First-principles data

The reaction C2H2(g) → C2H2* (addition to dangling bonds; one C atom bonds to the bare site) at a bare C atom on otherwise H-terminated diamond(110) (adsorbate on an adjacent C: H, cell area: 1.07 nm²) was studied in transition-state theory on HSE06-D3(BJ)//r2SCAN+rVV10 with a CCSD(T) cluster correction (remark: r2SCAN+rVV10 missed its lab check on barriers), where its log10 reaction rate (s⁻¹ per free site, from the gas, 1 Torr, 700 °C) equals 0.6, its log10 reaction rate (s⁻¹ per free site, from the gas, 1 Torr, 900 °C) equals 1.0 and its log10 reaction rate (s⁻¹ per free site, from the gas, 1 Torr, 1100 °C) equals 1.3.
Within detailed balance with unit sticking on optB88-vdW//rev-vdW-DF2, cyclo[CH(SiH3)CHCHCHCH] adsorbed on Mo/Si-terminated tetragonal MoSi2(110) (remark: the same calculation in rev-vdW-DF2 missed its lab check on binding energies; some starts fell apart, so it may be short-lived) is found to have a base-10 logarithm of the desorption rate constant in s⁻¹ at 200 °C of -4.3, a base-10 logarithm of the desorption rate constant in s⁻¹ at 300 °C of -0.1 and a base-10 logarithm of the desorption rate constant in s⁻¹ at 400 °C of 2.8.
Within rev-vdW-DF2//r2SCAN+rVV10, the reaction O-H* + InMe2(dmp) → O-InMe(dmp)* + CH4 (first ligand exchange; dmp = 3-dimethylaminopropyl) on α-cristobalite SiO2(101) with 4.9 single silanols per nm² (1.63 nm² cell) (remark: not checked against measurements) is found to have an adsorption energy E_ads of the reactant (negative = exothermic) of -0.69 eV, an E_rxn (non-interacting reactants to non-interacting products) of -1.67 eV, an energy of the separated products relative to the separated reactants for the best site identified of -1.94 eV and an E(adsorbed products before desorption) − E(separated reactants) of -1.40 eV.
Within TASK, Hf substituting for In near the a-HfO2/a-In3GaZn2O8 interface (4.6 Å from interface 1 in a-In3GaZn2O8, coordinated by 6 O) (remark: one site in one model; shallow levels aren't counted) is found to have a stable charge q between the valence and conduction band edges of a-In3GaZn2O8 of 1 e.
Within HSE06-D3(BJ)//r2SCAN+rVV10, the etch step (*Ge)2(*GeH)Ge• + CCl4(g) → (*Ge)2(*GeH)GeCl + CCl3(g) (the dangling bond taking Cl from CCl4) on (2×1)-reconstructed Ge(100) surface with each dimer atom capped by a single H (cell area 1.28 nm²) (remark: not checked against measurements) is found to have an adsorption energy E_ads before reaction (negative = exothermic) of -0.39 eV, an E_rxn (non-interacting products minus non-interacting reactants) of -0.96 eV, a ΔE_rxn from isolated reactants to adsorbed products (before desorption) of -1.24 eV and an E_des of the gaseous product of 0.28 eV.
Within HSE06 hybrid DFT, O_i near the Al2O3/In0.5Ga0.5As(001) interface with As termination (0.4 Å into the In0.5Ga0.5As from interface 1, the upper As-terminated (001) face of In0.5Ga0.5As against Al2O3, bonded to 3 Al at charge 0, bonded to 3 Al at charge -2) (remark: one site in one model; one charge is only metastable; the defect moves or rebonds away from this site; its depth differs with its charge; this method missed its lab check) is found to have a (0/-1) charge transition level above the VBM of In0.5Ga0.5As of -0.84 eV, a distance below the In0.5Ga0.5As CBM of the Fermi level at which charge states 0 and -1 have equal formation energy of 1.36 eV, a (0/-1) charge transition level above the a-Al2O3 VBM of 3.18 eV and a conduction band minimum of amorphous Al2O3 minus the (0/-1) charge transition level of 2.25 eV.
A surface Hf atom (bonded to 6 O, and to Cl of the adsorbate; 1.8 Å below the adsorbate-free surface's top heavy atom; one of 2 alike) beside intact adsorbed GaCl3 on hydroxylated monoclinic HfO2(-111), with 2.3 terminal OH and 2.3 bridging OH per nm² (coverage 0.76 per nm²) was studied in HSE06 ΔSCF on r2SCAN+rVV10 geometries (remark: its lab check passed, but had no case like this; its calibration, in a metal, may not carry over; less sure for a transition metal in a compound), where its binding energy E_b of the hafnium 4f7/2 level with respect to the vacuum level of the surface without adsorbates (calibrated to one measured line) equals 21.41 eV.
The reaction O-H* + O-SiH(NMe2)2* → (O)2SiH(NMe2)* + HNMe2 (later ligand exchange; following O-H* + SiH(NMe2)3 → O-SiH(NMe2)2* + HNMe2; the grafted Si is bonded to one O of the surface) on hydroxylated alpha-Al2O3 (0001) surface with 15.3 bridging OH groups per square nanometre (1.37 nm² supercell) was studied in rev-vdW-DF2//r2SCAN+rVV10 (remark: r2SCAN+rVV10 missed its lab check on barriers; a higher saddle may lie on the way; a lower path may exist), where its activation energy E_a equals 0.76 eV.
Within PBEsol on HSE06 geometries, C on Si's site next to F on C's site in 4H-SiC in P63mc (4H polytype, charge +2, spin 1/2, on the hexagonal site of Si and the quasi-cubic site of C, about Cs symmetry, nucleus: F with 2 Si at 1.89 Å, part of the defect, 2.7 Å from the atom with the most spin) (remark: in a test radical the isotropic part was over 25% off the all-electron value) is found to have an isotropic ¹⁹F hyperfine coupling constant of 736 MHz and an anisotropic ¹⁹F hyperfine constant b (A∥ = a + 2b) of 3.99 MHz.
neutral hydrolysis in water of the Sc–O bond in the Sc silicate cluster model Sc(OH)2(H2O)–OSi(OH)3 (extra explicit H2O: 3, medium: pure water, reaction: hydrolysis) was studied in PBE0-D3(BJ)/SMD//B3LYP-D4 (remark: this method missed its lab check; the metal has fewer neighbors than in many solids, so may react far more easily than its film; the metal may hold too few waters; ωB97M-V's barriers on metals are below measured ones; forms with a further bridge, which can be much lower, were left out), where its overall free-energy barrier ΔG‡ (25 °C, largest climb from the reactants or any earlier minimum) equals 45.9 kJ mol⁻¹ and its common logarithm of the transition-state theory (TST) rate per bond per second in pure water at 25 °C equals 4.8.
gaseous Mg(NH2)(NHtBu) (name: amido(tert-butylamido)magnesium) was studied in r2SCAN-D4//ωB97X-D3(BJ) (remark: not checked against measurements), where its ionisation energy (vertical) equals 7.31 eV, its adiabatic ionization energy (AIE) equals 7.14 eV, its AEA equals 0.39 eV and its anion VDE equals 0.96 eV.
A Ga atom (neighbours O at 1.81, 1.84, 1.90 and 1.91 Å; nearest metal Ga at 2.80 Å; 4.74 Å from the defect) at an O vacancy with one H 4.1 Å away (charge 0; as H on metal; the missing O was bonded to 1 In and 2 Ga; the metals nearest to the vacant site are In at 1.7 Å, Ga at 2.3 Å, Zn at 2.3 Å, Zn at 3.8 Å and Ga at 3.8 Å) in low-density non-crystalline InGaZnO4 (mass density 4.75 g/cm³) was studied in HSE06 on r2SCAN geometries (remark: not checked against measurements; a learned potential made the glass; this method's Ga and In couplings were 30 to 70% too small in two measured radicals; the isotropic part lacks core polarization; this form is never the stable one in HSE06), where its isotropic ⁶⁹Ga hyperfine interaction A_iso equals 80.0 MHz, its smallest-magnitude ⁶⁹Ga A-tensor principal value equals 76.0 MHz, its intermediate-magnitude ⁶⁹Ga A-tensor principal component equals 76.0 MHz and its ⁶⁹Ga hyperfine coupling A_zz (largest-magnitude principal value) equals 87.0 MHz.
Within r2SCAN+rVV10, the reaction Ga-O + H2 → Ga-H + H-O of one molecule with one Ga-O bond in amorphous Ga2O3 (at the bond with the lowest transition state found) (remark: barely checked against measurements; a learned potential made the glass; probably about 0.2 eV too low, to judge by coupled cluster on molecules; the search is unsure in glasses with a metal; reducing the cations instead may be far more favourable) is found to have an E_act with respect to the molecule's most favorable state next to the bond of 0.30 eV.
Within DFT-LDA, t-phase Hf0.75Zr0.25O2 (space group P42/nmc) with 3.12 cation% Si (zero stress, one Hf23Zr8SiO64 special quasirandom structure (SQS)) (remark: the same calculation in r2SCAN+rVV10 missed its lab check; functionals disagree widely) is found to have a one third of the trace of the static dielectric tensor at fixed strain of 41.9, a minimum principal value of the static relative permittivity tensor at fixed strain of 21.1, an intermediate principal component of the static permittivity tensor (clamped) of 51.4 and a greatest principal value of the static relative permittivity tensor at zero strain change of 53.2.
An O atom (bonded to 1 In and 3 Zn; 3.83 Å from the defect) at interstitial H (charge -1; as H on metal; nearest metals Zn at 1.6 Å, Zn at 1.7 Å, Zn at 2.8 Å, Zn at 3.1 Å and Zn at 3.2 Å) in In-Zn-O in the amorphous phase (In:Zn at. ratio 1:3) was studied in r2SCAN meta-GGA (remark: not checked against measurements; a learned potential made the glass; usually not the lowest form at this charge; includes a lasting rearrangement of the glass; without the cell's charged background, about 0.2 eV higher per unit of positive charge; with the core hole its sign may differ), where its O 1s XPS binding energy shift (initial-state approximation) referenced to the mean of all O sites in the defect-free film equals 0.52 eV and its initial-state ΔBE(O 1s) vs. the same atom without the defect equals 0.10 eV.
An ordered monolayer of the sulfonic acid C18H38O3S (R-SO3H → RSO3* + H*, R = octadecyl, H* on a surface anion) on bare AlN(10-10) was studied in rev-vdW-DF2 (remark: not checked against measurements; a small difference, which magnifies errors), where its differential reaction energy per molecule from 2.59 to 3.24 molecules/nm² (negative = favorable) equals -6.6 eV and its differential reaction energy per molecule from 3.24 to 4.32 molecules/nm² (negative = favorable) equals -4.1 eV.
An O atom (bonded to 1 In, 1 Ga and 2 Zn at 1.89 to 2.46 Å) in amorphous multicomponent oxide with In, Ga and Zn cations in a mole ratio of 2:1:2 (defect-free, melt-quenched sample 6) was studied in r2SCAN with semicore states (remark: such values missed their lab check; a learned potential made the glass), where its C_Q(¹⁷O) equals -2.20 MHz.
An ordered monolayer of the carboxylic acid C11H5F17O2 (R-COOH → RCOO* + H*, R = 1H,1H,2H,2H-perfluorodecyl, H* on a surface anion) on bare monoclinic ZrO2(001) (3.73 molecules per nm², 1 per cell) was studied in rev-vdW-DF2 (remark: not checked against measurements; the surface may rebuild to a lower form; includes a rearrangement of the surface), where its monolayer formation energy per molecule from the uncoated substrate and the vapor (negative values favorable) equals -2.89 eV and its energy change per unit area on reaction of the gas with the uncoated surface (negative if energy is released) equals -10.8 eV/nm².
Within HSE06 hybrid DFT, B on Mg's site next to Sc on Mg's site in MgO in Fm-3m (in its lowest form at each charge) (remark: not checked against measurements) is found to have a trap level E_t − E_v (2+/+) of 5.34 eV, a pressure dependence of the (+2/+1) level above E_V, d(E_T − E_V)/dP of -14 meV/GPa and a pressure coefficient of the energy separation from the (+2/+1) level up to the CBM of 79 meV/GPa.
Within harmonic transition-state theory on rev-vdW-DF2, the reaction IrCp(CO)2* → Ir(CO)2* + (Cp)* on Ir(211) precovered with 7.7 CO per nm² (supercell area of 1.82 nm²) (remark: this method missed its lab check on clean surfaces' barriers; an adsorbate's ring lies on the surface, and has nearly left its metal; an adsorbed state may be short-lived; the saddle has no imaginary mode on a rigid slab; may be too fast, as any rise to the separated fragments isn't counted) is found to have a log10 of the forward rate constant in s⁻¹ at 200 °C of 12.3, a log10 of the forward rate constant in s⁻¹ at 300 °C of 12.4 and a log10 of the forward rate constant in s⁻¹ at 400 °C of 12.5.
Within r2SCAN meta-GGA, InGaZnO4 (R3m) with Ge on 25% of the Zn sites (3.1×10²¹ cm⁻³) (crystal with Ga and Zn in separate layers, periodic array of neutral dopants, at the undoped r2SCAN lattice, site symmetry m, no spin-orbit coupling) (remark: not checked against measurements; the host is distorted throughout the cell; the valence band edge is ill-defined) is found to have a dopant-induced energy shift of the lowest-lying state split from the valence-band edge of -1.237 eV, a lowest-sublevel spectral weight of the split valence band edge E_v of 9 %, a shift of the second-lowest VBM sublevel (doped − undoped) of -0.403 eV, a share of the valence-band-edge spectral weight in the second-lowest split level of 12 %, an energy shift with doping of the third-lowest level split from the valence band edge of 0.020 eV and a third-lowest split VB-edge level spectral weight of 10 %.
The complex formed by a missing aluminum atom and an interstitial nitrogen atom in scandium trialuminide in Pm-3m was studied in DFT (PBEsol) (remark: not checked against measurements), where its formation energy above that of the most favorable N site, at the Al-rich extreme where the formation energy of a native defect falls to zero equals 1.26 eV, its formation energy above that of the most favorable N site, at the Sc-rich extreme where the formation energy of a native defect falls to zero equals 0.26 eV and its ΔE_f relative to the most stable N site (midpoint chemical potentials) equals 0.69 eV.
Within RPBE, 6-atom niobium cluster on the (111) surface of platinum (before reaction with the surface) (remark: the same calculation in r2SCAN+rVV10 missed its lab check) is found to have an E(heaped or upright) − E(flat-lying) of 0.44 eV.
Within r2SCAN+rVV10 with HSE06 band edges + a hydrogenic model with r2SCAN's band mass, a nitrogen substitutional on tellurium in Bi3SbTe6 in R-3m (site 6c of an ordered alloy, 3 Bi neighbours, ⟨d⟩ = 3.07 Å, most favourable growth regime, elemental-referenced chemical potentials of -1.03 eV (N) and -0.22 eV (Te)) (remark: a lower state may be missing; not checked against measurements) is found to have a formation energy E_f of the defect with charge 0 for a Fermi level at the top of the valence band of 3.69 eV.
Ruthenium atoms randomly occupying molybdenum lattice sites in molybdenum in Im-3m (12.0 defects per 100 lattice sites) was studied in r2SCAN on PBEsol geometries, where its rough proportion of the projected density of states (PDOS) at the Fermi energy due to molybdenum equals 79 % and its rough proportion of the projected density of states (PDOS) at the Fermi energy due to ruthenium equals 21 %.
threefold-coordinated Si atom bonded to two Si and one O, close to the HfSiO4/Si(001) interface (0.7 Å into the Si from interface 1, the upper (001) face of Si against HfSiO4, total charge 0, reaction: Si• + H2 → Si-H + H) was studied in LC-ωPBE (remark: one path at one site in one model; the same calculation in HSE06 missed its lab check), where its reaction energy at infinite separation of reactants and products equals 0.86 eV.
an extra Nb atom in amorphous Ta39Al14N47 (relaxed from the largest voids, mean over sites) was studied in r2SCAN meta-GGA (remark: a learned potential made the glass), where its net Bader charge on Nb at the saddle point of the lowest-barrier jump equals 1.31 e, its atoms-in-molecules (AIM) volume of Nb at the saddle of the easiest diffusion jump equals 14.3 Å³, its μ(Nb) at the saddle point, lowest-barrier hop equals 0.1 μ_B and its NN distance of Nb (saddle point, lowest-barrier hop) equals 2.04 Å.
the aqueous cleavage of the Si-O bond of Si(OH)2-O in the ring Si(OH)2O(SiH2O)2 (a cluster model of strained SiO2) by HF with HCl (3 further explicit waters, etchant at 1 mol/L, its parts already together, associative path) was studied in ωB97M-V/SMD//B3LYP-D4 (remark: this method missed its lab check), where its gas-phase electronic energy term in the Gibbs free energy barrier ΔG‡ at 25 °C equals -29.2 kJ mol⁻¹, its implicit-solvent correction to the activation free energy at 25 °C equals 27.7 kJ mol⁻¹, its zero-point vibrational energy (ZPVE) contribution to the Gibbs energy of activation at 25 °C equals 7.0 kJ mol⁻¹, its thermal enthalpy contribution to the Gibbs free energy of activation at 25 °C equals 1.0 kJ mol⁻¹ and its activation entropy term −TΔS‡ at 25 °C equals 52.4 kJ mol⁻¹.
O interstitial near the Al2O3–Si(001) interface (0.5 Å into the amorphous Al2O3 from interface 2, the lower (001) face of Si against Al2O3, bonded to 2 Si at charge 0, bonded to 3 Al at charge -2) was studied in r2SCAN meta-GGA (remark: one site in one model; shallow levels aren't counted; includes a wider rearrangement of the stack; the defect moves or rebonds away from this site; its depth differs with its charge), where its equilibrium charge state at E_F = E_VBM of Si equals 0.00 e and its equilibrium defect charge for the Fermi level at E_C of Si equals -2 e.
the reaction 4 W(s) + N2H4(g) → 2 W2N(s) + 2 H2(g) was studied in rev-vdW-DF2 (remark: not checked against measurements), where its ΔE_elec of reaction equals -1.82 eV, its thermodynamic driving force as ΔG of reaction at 200 °C, each gas at 1 bar equals -2.67 eV, its thermodynamic driving force as ΔG of reaction at 300 °C, each gas at 1 bar equals -2.75 eV and its thermodynamic driving force as ΔG of reaction at 400 °C, each gas at 1 bar equals -2.83 eV.
Within r2SCAN on HSE06 geometries, a titanium substitutional on gallium in zinc blende gallium arsenide in F-43m (charge 0, spin 1/2, about D2d symmetry, nucleus: Ti with 4 As at 2.51 to 2.52 Å, part of the defect and with the most spin) (remark: transition-metal guests' couplings missed their lab check; the orbital term is left out, and may be large; in a test radical the isotropic part was over 25% off the all-electron value) is found to have a dipolar hyperfine constant T for ⁴⁷Ti (A∥ = a_iso + 2T) of 11.6 MHz.
A freestanding 0.52 nm (100) film of nickel in Fm-3m (3-layer slab at 300 K, current in the [011] direction) was studied in DFT (PBEsol) (remark: not checked against measurements), where its G_ball/W (ΔE_F = -0.2 eV) equals 11.1 G₀/nm, its G_ball/W (ΔE_F = -0.1 eV) equals 11.4 G₀/nm, its G_ball/W (ΔE_F = +0.1 eV) equals 11.6 G₀/nm and its G_ball/W (ΔE_F = +0.2 eV) equals 9.97 G₀/nm.